Simulation summary

r²SCAN predicts that TiCr5In2 (P-4m2) (remark: doubtful) has a density of electronic states g(E) within roughly 0.2 eV on either side of the Fermi level of 0.718 states/eV per atom.